Simulation summary

## rutile tin dioxide, zirconium substitutional on tin (Zr<sub>Sn</sub>), neutral charge state
DFT-HSE06 results
d(Zr–O) for the 2 closest O atoms: 2.09 angstrom
longitudinal force constant Φ<sub>L</sub>(Zr–O) for the 2 O atoms nearest to Zr: 5.4 eV/Å²
zirconium–oxygen separation for the 3rd to 6th closest neighbouring oxygen atoms: 2.09 angstrom
spring constant for stretching between zirconium and the 3rd to 6th closest oxygen atoms: 6.0 eV/Å²